{"formula": "half-Heusler HfPbPt(110)", "case": "6.8 Å film", "xc": "GGA-PBEsol", "calculated band gap [eV]": 0.00}
{"formula": "hexagonal AlCu3Nb2(10-10)", "sg": "P63/mmc", "case": "12.8 Å film", "xc": "r2SCAN+D3(BJ)", "calculated band gap [eV]": 0.00}
{"formula": "monoclinic BaBr2H4O2", "sg": "C2/c", "xc": "HSE06", "calculated band gap [eV]": 5.67}
{"formula": "KTlCl4", "sg": "I41/a", "case": "(001) surface, 3.8 Å film", "xc": "PBEsol+D3(BJ)", "calculated band gap [eV]": 3.14}